{"formula": "Ti₄Nb₄Rh", "sg": "I4/mmm, No. 139", "xc": "r2SCAN", "product of resistivity and electron mean free path along the least favourable axis [×10⁻¹⁶ Ω m²]": 14.9}